Calculated properties

compound & case & theory & remark & result \\
\hline
α-cristobalite SiO2(101) with 4.9 single silanols per nm² & Si atom (in C3H7O2Si; bonded to O and 2 C, and to O of the surface) of the adsorbed product of the step O-SiMe2(NMe2)* + HCOOH → O-SiMe2(O2CH)* + HNMe2 (earlier: SiMe2(NMe2)2 binds at O-H and loses NMe2 as HNMe2), coverage 0.61 per nm² & PBEsol ΔSCF on r²SCAN+rVV10 geometries & its lab check passed, but had no case like this; the product may have lower forms & Si 2p3/2 BE (vs. E$_{vac}$ of the adsorbate-free surface, one-point calibration to experiment) 107.78 eV; ΔE$_B$(Si 2p3/2) relative to the substrate line -0.62 eV \\
bare NiSi(010), in the setting Pnma, whose b is the shortest axis & surface Si atom (bonded to 4 Ni, and to Cl and Ti of the adsorbate; level with the adsorbate-free surface's top heavy atom; one of 2 alike) beside reacted TiCl4 (split into Cl3Ti (on Ni and Si) and Cl (on Si)), coverage 0.89 per nm² & r²SCAN ΔSCF on r²SCAN+rVV10 geometries & its lab check passed, but had no case like this; the thin slab distorts; the surface is metastable, as it has a lower form; other products may be lower & BE(Si 2p3/2) relative to the Fermi edge with single-line experimental calibration 99.88 eV; ΔE$_B$(Si 2p3/2) relative to the substrate line 0.32 eV; initial-state part of BE(Si 2p3/2) − BE(substrate Si 2p3/2) 0.29 eV; ΔBE_final(Si 2p3/2) vs. substrate peak 0.03 eV \\
silicon (100) surface in the 2×1 reconstruction with one hydrogen atom bonded to each dimer atom & surface Si atom (bonded to 3 Si, and to Ti of the adsorbate; 0.2 Å above the adsorbate-free surface's top heavy atom) beside the adsorbed product of the step Si-H* + Ti(NMe2)4 → Si-Ti(NMe2)3* + HNMe2, at a coverage of 0.85/nm² & PBEsol ΔSCF on r²SCAN+rVV10 geometries & its lab check passed, but had no case like this; the product may have lower forms & Si 2p3/2 BE (vs. E$_{vac}$ of the adsorbate-free surface, one-point calibration to experiment) 103.67 eV; ΔE$_B$(Si 2p3/2) relative to the substrate line -0.32 eV \\
bare β-Si3N4(0001) & surface Si atom (bonded to 3 N, and to Cl of the adsorbate; 0.2 Å below the adsorbate-free surface's top heavy atom) beside reacted SiCl4 (split into Cl3Si (on N and Si) and Cl (on Si)), coverage 0.67 per nm² & r²SCAN ΔSCF on r²SCAN+rVV10 geometries & its lab check passed, but had no case like this; the surface is metastable, as it has a lower form; other products may be lower & Si 2p3/2 BE (vs. E$_{vac}$ of the adsorbate-free surface, one-point calibration to experiment) 108.01 eV; ΔE$_B$(Si 2p3/2) relative to the substrate line 1.20 eV; initial-state part of BE(Si 2p3/2) − BE(substrate Si 2p3/2) 1.19 eV; ΔBE_final(Si 2p3/2) vs. substrate peak 0.01 eV \\